{"compound": "TaVS5", "space_group": "#107", "method": "DFT-PBE", "formation energy per atom [eV/atom]": -0.42}
{"compound": "Mn3ZnN", "space_group": "Pm-3m", "method": "DFT-PBEsol", "remark": "not the ground state", "net magnetization [μB/atom]": 0.80}